First-principles data

Formula & Case & Functional & Remark & Result \\
\hline
O vacancy in amorphous In–Zn–O with a cation ratio In:Zn of 1:1 & model 5 (162 atoms/cell), Fermi level at E$_C$, reservoir ½O$_2$ & DD-PBE0 & a learned potential made the glass; not checked against measurements; corrected for the glass's own relaxation & formation energy at the most stable site (charge +2) 2.20 eV \\
a single Ni adatom on Ru(0001), with a full layer of H in fcc hollows & - & transition-state theory on RPBE with r²SCAN+rVV10's prefactor & the same calculation in r2SCAN+rVV10 missed its lab check on barriers & rate per path of hopping in the easiest direction (25 °C) 2.2e+06 s⁻¹; rate per path of hopping in the easiest direction (100 °C) 3.8e+07 s⁻¹; rate per path of hopping in the easiest direction (250 °C) 9.6e+08 s⁻¹; rate per path of hopping in the easiest direction (400 °C) 5.7e+09 s⁻¹ \\
bilayer of α-In2Se3 (fourfold side up) on α-In2Se3 (fourfold side down) in AbBcA AcBbA stacking & anion positions in capital letters, lowest atomic plane first & rev-vdW-DF2 & not checked against measurements; a layer's own planes slip at some shifts, so it may keep its form only by symmetry; sensitive to the choice of valence shells & energy relative to AbBcA BaCcB stacking 109.61 meV per unit cell; interlayer spacing between the facing atomic planes 3.782 Å \\
Pca2₁ Hf$_{0.5}$Zr$_{0.5}$O$_2$ with 18.8% La on cation sites, compensated by vacancies on 4.69% of O sites & cell and ions relaxed to zero stress, single Hf$_{13}$Zr$_{13}$La$_6$O$_{61}$ SQS cell, single-domain state, 1 along the long axis, 3 along P measured from the fluorite phase & HSE06 & not checked against measurements; the polar phase is strongly distorted & piezoelectric constant d31 -2.5 pm/V; piezoelectric constant d32 -1.0 pm/V; piezoelectric constant d15 -4.2 pm/V; piezoelectric constant d24 7.4 pm/V \\
gas-phase dissociation Re(O)Me⁺ → ReO + CH3⁺ & - & ωB97M-V//ωB97X-D3(BJ) & not checked against measurements; a ground state's spin is unsure; lacks the spin-orbit correction & dissociation energy at 0 K 4.71 eV \\
Ir single atom on freestanding graphene with a V$_6$ hole (one C6 ring removed) edged by 6 substitutional O atoms & - & HSE06+rVV10 on r²SCAN+rVV10 geometries & the same calculation in r2SCAN+rVV10 missed its lab check; a lower state that displaces an atom of the sheet isn't counted & binding energy (at its deepest site, against the free atom, positive if bound) 1.87 eV; energy relative to an adatom on the pristine sheet (at its deepest site) -0.70 eV \\
rutile TiO$_2$ with 1 Sr_Ti and 1 V_O per 8-f.u. cell & lowest-energy arrangement identified, zero stress, space group Cm (No. 8) & PBEsol & not checked against measurements & lowest zone-center optical phonon (23-atom cell, no LO-TO splitting) 23 cm-1; highest zone-center optical phonon (23-atom cell, no LO-TO splitting) 859 cm-1 \\
amorphous In-Ga-Zn oxide (In:Ga:Zn = 1:1:4) & O atom (bonded to 1 In and 3 Zn; 3.45 Å from the defect) at interstitial H (charge -1; as a hydroxyl; nearest metals In at 2.5 Å, Zn at 2.7 Å, Zn at 2.7 Å, Zn at 2.7 Å and Zn at 2.7 Å) & HSE06 on r²SCAN geometries & such values missed their lab check; a learned potential made the glass; metals trap two of the electrons, and in HSE06 such forms are almost never as stable as charge +1; includes a lasting rearrangement of the glass & quadrupole coupling C_Q of ¹⁷O -2.75 MHz \\